Computed values

porous organosilicate glass (SiCOH) with two methyl groups to three Si (modelled as Si27C18O45H54), reaction Si-O + NH3 → Si-NH2 + H-O of one molecule with one Si-O bond, at one 1.63 Å bond picked as typical, with the attacked Si bonded to 4 O, and the leaving O to 2 Si at an angle of 137° to the bond by PBE0-D3(BJ) on r2SCAN+rVV10 geometries (remark: not checked against measurements; the glass is a bond-switching model) → pre-reaction complex (PRC) formation energy from the free gas molecule and the empty glass host 0.23 eV
amorphous Si40C44H60 (SiC:H, [H] = 42 at.%), reaction Si-C + H2 → Si-H + H-C of one molecule with one Si-C bond, at one 2.1 Å bond picked for a low product, with the attacked Si bonded to 4 C, and the leaving C to 4 Si at angles of 98°, 109° and 128° to the bond by rev-vdW-DF2 on r2SCAN+rVV10 geometries (remark: not checked against measurements; the glass is a bond-switching model) → pre-reaction complex (PRC) formation energy from the free gas molecule and the empty glass host 0.94 eV
hydrogenated amorphous silicon carbonitride (a-SiCN:H, 39 at.% H, Si36N22C28H54 cell), reaction Si-N + H2S → Si-SH + H-N of one molecule with one Si-N bond, one typical site, d(Si–N) = 1.81 Å, ∠Si–N–Si = 109° and 123° to this bond, attacked Si coordination 1 H + 1 N + 2 C, leaving N coordination 3 Si by r2SCAN+rVV10 (remark: not checked against measurements; the glass is a bond-switching model; includes a lasting rearrangement of the glass) → pre-reaction complex (PRC) formation energy from the free gas molecule and the empty glass host 0.06 eV
amorphous SiO2, reaction Si-O + HCl → Si-Cl + H-O of one molecule with one Si-O bond, at one 1.62 Å bond picked as typical, with the attacked Si bonded to 4 O, and the leaving O to 2 Si at an angle of 142° to the bond by r2SCAN on r2SCAN+rVV10 geometries (remark: not checked against measurements; a learned potential made the glass) → pre-reaction complex (PRC) formation energy from the free gas molecule and the empty glass host -0.10 eV